Calculations on Cd substituting for Zn in Mg3ZnO4 in Imm2 (1 in 4) with HSE06 yield a calculated largest eigenvalue gap in the neighborhood of the Fermi level of 3.617 eV and a calculated energy gap between occupied and unoccupied states of 3.617 eV.
With HSE06, we obtain for neutral Mn on the Ti site (Mn_{Ti}) in TiMnO4 in P2/c, No. 13 (24-atom host supercell) (remark: not the ground state) a calculated largest eigenvalue gap in the neighborhood of the Fermi level of 2.097 eV, a calculated energy gap between occupied and unoccupied states of 2.097 eV, a total magnetic moment per cell of 15 μ_B and a maximum atom-resolved spin moment of 2.806 μ_B.